Simulation summary

Within PBEsol + Landauer transport, Mg guest atoms at the symmetric (11-24)[1-100] tilt boundary of hcp Ru (Ru-site substitution, solute areal density 3.1 nm⁻²) (remark: the same calculation in r2SCAN missed its lab check on pure metals' clean boundaries; may not be converged) is found to have a solute contribution to the specific grain boundary resistance of -0.029 fΩ m², an area-specific resistance of 0.712 fΩ m², a mean electron reflectance of 55.5 % and a G/A (Landauer) of 0.7794 ×10¹⁵ S/m².
The etch step (*O)3Si(OH) + HF(g) + NH3(g) → (*O)2SiF(OH) + *OH + NH3(g) (HF breaking the Si-O back bond, with NH3 as the proton's relay) on amorphous SiO2 with a surface concentration of 1.4 free –OH sites/nm² (Si site with initial Si-O bond lengths of 1.62, 1.63, 1.65 and 1.66 Å, cleavage of the 1.66 Å bond, 1.45 nm² surface cell) was studied in r²SCAN+rVV10 (remark: one patch of a glass that a learned potential made; one site of one small amorphous model; other bonds change too; the surface is metastable, as it has a lower form), where its length of the newly formed Si–F bond in the product equals 1.60 angstrom and its length of the newly formed O–H bond in the product equals 0.96 angstrom.
the homogeneous gas reaction in which InF3 and In(CH3)3 swap ligands to yield In(CH3)F2 and In(CH3)2F was studied in collision theory for hard spheres 5 Å across (remark: not checked against measurements; no saddle was found, and the real rate may be far lower; the pair may be trapped as a complex), where its log10 k∞ at 100 °C (upper limit, k∞ in cm³ molecule⁻¹ s⁻¹) equals -9.6, its log10 k∞ at 200 °C (upper limit, k∞ in cm³ molecule⁻¹ s⁻¹) equals -9.6, its log10 k∞ at 300 °C (upper limit, k∞ in cm³ molecule⁻¹ s⁻¹) equals -9.5 and its log10 k∞ at 400 °C (upper limit, k∞ in cm³ molecule⁻¹ s⁻¹) equals -9.5.
P on Si's site next to interstitial F in 4H-SiC in P63mc (4H polytype, charge 0, Cs symmetry, atom: the defect's F, with 3 Si and 6 C as neighbours) was studied in DFT (r2SCAN) (remark: further local modes may be missing), where its maximum eigenvalue of the atom's 3×3 on-site Hessian block (all other atoms frozen) equals 16.7 eV/Å², its self-force constant along the middle principal axis with the rest of the lattice frozen equals 16.0 eV/Å² and its self-force constant along the softest principal axis with the rest of the lattice frozen equals 15.1 eV/Å².
Within TASK on r²SCAN geometries, crystalline Si3Ge (P-4m2) with 7.5×10²⁰ cm⁻³ of Tl impurities at 6.25% Ge-site occupancy (neutral dopants arranged periodically in an ordered alloy, fixed undoped r2SCAN cell, without spin-orbit interaction) (remark: not checked against measurements) is found to have a dopant-induced VB edge shift (host-core reference) of 0.205 eV, a retained spectral weight at the valence band maximum (VBM) of 88 %, a Tl contribution to the valence band maximum of 6.8 %, a CBM energy of the doped crystal relative to the pristine CBM, after alignment at the host cores of 0.033 eV, a CBM spectral weight of 98 % and a CBM weight on Tl of 3.6 %.
The recoil ejection of HfF from the surface of amorphous HfO2 with 6.7 OH per nm², then modified (OH replaced by F: 6.7 per nm²) (kick along the outward normal to the group HfF as a whole, which has 2 Hf-O and 3 Hf-F bonds to the surface and whose Hf lies 1.90 Å below the highest atom, 1.19 nm² cell at 0 K, one trajectory after a recoil of 16.91 eV, the departing fragment being the kicked atoms with any ligands that hung on them, less any that have broken away) was studied in r²SCAN molecular dynamics (remark: a learned potential made the glass), where its μ of the departing fragment within its integration spheres at 173.86 fs equals 0.00 μ_B and its μ of the departing fragment within its integration spheres at 222.71 fs equals 0.01 μ_B.
the gas-phase reaction Hf(MeCp)2(CH3)2 + Si(OH)(NH2)3 → Hf(OSi(NH2)3)(MeCp)2(CH3) + CH4 (second reactant: a molecular model of a silanol on nitride; surface modeled: silicon nitride) was studied in ωB97X-D3(BJ), where its length of the hydrogen–oxygen bond that reacts in the second reactant equals 0.96 angstrom and its MBO(H–O) for the reacting bond in the second reactant equals 0.94.
The point defect As_Mg in periclase (magnesium monoxide) (uncharged, spin magnetic moment 1 μB) was studied in r²SCAN + T-matrix and Boltzmann transport (remark: this method missed its lab check; leaves out scattering by the defect's spin or reorientation), where its defect concentration for a 10% reduction in lattice thermal conductivity at 300 K equals 1.6e+19 cm⁻³ and its defect concentration for a 50% reduction in lattice thermal conductivity at 300 K equals 2.4e+20 cm⁻³.
Within hybrid DFT (HSE06), In on Si's site next to S on Si's site in diamond cubic Si in Fd-3m (charge 0, spin 1/2, about C3v symmetry, nucleus: In with 3 Si at 2.52 Å and 1 S at 2.69 Å, part of the defect, 3.99 Å from the atom with the most spin) (remark: probably depends on the cell's size; the isotropic part lacks core polarization) is found to have an indium-115 isotropic HFC constant of 14.1 MHz and an axial component of the ¹¹⁵In hyperfine tensor, (A∥ − a_iso)/2 of 5.62 MHz.
An O atom (bonded to 1 Ga and 3 Zn; 2.44 Å from the defect) at an O vacancy holding one H (charge +1; as H on metal; the missing O was bonded to 2 Ga and 1 Zn; nearest metals Ga at 1.7 Å, Zn at 2.0 Å, Ga at 2.5 Å, Zn at 2.9 Å and Ga at 3.1 Å) in amorphous ternary oxide containing gallium and zinc in a mole ratio of 2 to 1 was studied in DFT (r2SCAN) (remark: not checked against measurements; a learned potential made the glass; includes a lasting rearrangement of the glass; without the cell's charged background, about 0.2 eV higher per unit of positive charge; with the core hole its sign may differ), where its initial-state O 1s core-level shift (CLS) from the mean O binding energy in the defect-free film equals 0.46 eV and its defect-induced initial-state shift in the O 1s binding energy of the same atom equals 0.40 eV.
The band of the bend of OH bonded to two Zn (the higher in wavenumber of 2 such; one mode per cell) at the reacting site after the step O-H* + O-AlMe2* → (O)2AlMe* + CH4 (earlier: AlMe3 monomer binds at O-H and loses Me as CH4) on amorphous InGaZnO4 surface carrying 6.9 × 10¹⁴ OH/cm² (cell area 1.2 nm²) was studied in DFT (PBEsol) (remark: not checked against measurements; one small patch, and a learned potential made the glass; another conformer than in r2SCAN+rVV10; the product may have lower forms; rough, from few k-points), where its in-plane IR intensity per cell (x + y) equals 130 km/mol.
Within PBEsol on r²SCAN geometries, the recoil ejection of Sr from the surface of bare tetragonal SrTiO3(001), TiO2-ended (Sr bonded to 12 O atoms of the slab and 1.85 Å lower than the highest atom, initial velocity along the outward normal, 1.21 nm² supercell, T = 0 K) (remark: not checked against measurements) is found to have an energy cost of removing a neutral strontium atom with all atomic positions fixed of 10.16 eV.
The point defect Au_i in hafnium(IV) silicate in I41/amd (in the lowest-lying minimum on its diffusion path) was studied in DFT (r2SCAN) (remark: not checked against measurements), where its charge-state +1 relaxation volume, Fermi level pinned to the valence band edge equals 14.0 Å³ and its relaxation volume ΔV_rel of the +1 charge state, Fermi energy at the conduction band edge equals 18.0 Å³.
Within HSE06 ΔSCF, an Al atom (bonded to 5 O at 1.75 to 2.06 Å; 2.1 Å from the defect's centre; 5.1 Å into the amorphous Al2O3 from the interface) at an O vacancy (charge +2; 4.3 Å into the amorphous Al2O3 from the interface) in a stack of amorphous Al2O3 on amorphous InGaZnO4 (remark: atoms' shifts narrowly missed their lab check; one small model of the interface; includes a wider rearrangement of the stack; the frozen core made Al's shifts 12% off in test molecules) is found to have an Al 2p core-level shift (CLS) referenced to the same atom in the defect-free cell of 1.05 eV.
Within r²SCAN on r²SCAN+rVV10 geometries, an Al atom (in C2H6Al; bonded to 2 C, and to 2 O of the surface) of the adsorbed product of the step O-H* + AlMe3 → O-AlMe2* + CH4 on TiN(111) covered by 2/3 ML O + 1/3 ML OH, both on the N sites that continue the bulk lattice (adsorbed at an areal density of 1.08/nm²) (remark: an idealized termination; the product may have lower forms) is found to have a Bader charge on Al in the ground state of 2.35 e, a Bader charge of Al with the core hole (hole charge included) of 2.52 e and a gain in QTAIM electron population of the adsorbate due to the core hole (exaggerates the charge transfer) of 0.40.
The point defect K_i in B3 aluminium antimonide was studied in DD-RSH-CAM, where its K–Al nearest-neighbour bond length for charge +1 equals 2.86 angstrom.
the surface step MoO2Br2* + SiI3* → MoO2Br* + SiBrI3* at Si-terminated MoSi2(10-11) in its hexagonal phase was studied in harmonic transition-state theory on rev-vdW-DF2 (remark: this method missed its lab check on barriers; the surface itself rearranges; an adsorbate has partly split; close to its periodic image, so may depend on the cell's size; further bonds break past the saddle), where its log10 of the forward reaction rate per site in s⁻¹ at unit coverages and 200 °C equals -1.3, its log10 of the forward reaction rate per site in s⁻¹ at unit coverages and 300 °C equals 1.1 and its log10 of the forward reaction rate per site in s⁻¹ at unit coverages and 400 °C equals 2.7.
Within optB88-vdW on rev-vdW-DF2 geometries, an ordered monolayer of the phosphonic acid C8H19O3P (R-PO(OH)2 → RPO3H* + ½ H2, R = octyl) on bare Pt(111) (3.75 molecules per nm², 1 per cell) (remark: this kind of calculation missed its lab check; such changes were mostly too negative; noisy by about 0.05 eV) is found to have a change in work function after coating (Δφ) of -1.76 eV.
Within LAK on r²SCAN geometries, a Ga atom (bonded to 5 O at 1.85 to 2.12 Å) in amorphous oxide with a metal composition of In:Ga:Zn = 2:3:1 (pristine, quenched model 8) (remark: such values missed their lab check; a learned potential made the glass) is found to have a ⁷¹Ga quadrupole coupling constant (C_Q) of -15.0 MHz.
Within G0W0@ωB97X-D3(BJ)//ωB97X-D3(BJ), gaseous HfCl(OMe) (name: chloro(methoxo)hafnium) (remark: not checked against measurements; the spin-orbit correction may lower a closed shell slightly too much) is found to have a binding energy of the occupied level numbered 7 from the HOMO, degenerate sets counted once of 22.6 eV, a binding energy of the occupied level numbered 8 from the HOMO, degenerate sets counted once of 24.1 eV and a binding energy of the occupied level numbered 9 from the HOMO, degenerate sets counted once of 30.8 eV.
Y-W co-doped m-HfO2 (P21/c), 12.5 cat% Y and 6.25 cat% W (fully relaxed, single Hf26Y4W2O64 SQS) was studied in DFT-LDA, where its average clamped static dielectric constant equals 18.5, its minimum principal value of the static relative permittivity tensor at fixed strain equals 14.9, its intermediate principal static dielectric constant at constant strain equals 19.4 and its largest principal static relative permittivity ε^S equals 21.4.
F-43m InSb containing 9.0×10²⁰ cm⁻³ of Ge_In defects (6.25% of In sites) (neutral impurity under periodic boundary conditions, site-symmetry group -43m, cell constrained to the undoped r2SCAN+rVV10 lattice) was studied in DFT (r2SCAN) (remark: not checked against measurements), where its mean Ge nearest-neighbour bond length equals 2.737 angstrom, its Ge offset from the regular lattice position equals 0.00 angstrom and its average first-shell distance around the replaced atom in the undoped lattice equals 2.824 angstrom.
A Zn atom (bonded to 4 O; 2.78 Å from the defect) at interstitial H (charge +1; as a hydroxyl; nearest metals In at 2.6 Å, In at 2.7 Å, In at 2.7 Å, Zn at 2.8 Å and In at 2.9 Å) in amorphous ternary oxide containing indium and zinc in a mole ratio of 2 to 1 was studied in HSE06 on r²SCAN geometries (remark: such values missed their lab check; a learned potential made the glass; includes a lasting rearrangement of the glass), where its ⁶⁷Zn C_Q equals -31.6 MHz.
The reaction Ca-O + NH3 → Ca-NH2 + H-O of one molecule with one Ca-O bond in amorphous phase of CaMgSi2O6 (single typical site, bond length 2.41 Å, first shell of target Ca: 7 O, of leaving O: 1 Si and 3 Ca, angles to the bond at O: 98°, 101°, 161°) was studied in transition-state theory on r²SCAN+rVV10 (remark: not checked against measurements; a learned potential made the glass; other bonds change too; the search is unsure in glasses with a metal; the attacked bond doesn't fully break; no tunnelling or back reaction), where its decadic logarithm of the rate coefficient in s⁻¹ for a molecule in the site neighbouring the bond at 400 °C equals 2.8 and its decadic logarithm of the rate coefficient in s⁻¹ for a molecule in the site neighbouring the bond at 900 °C equals 7.3.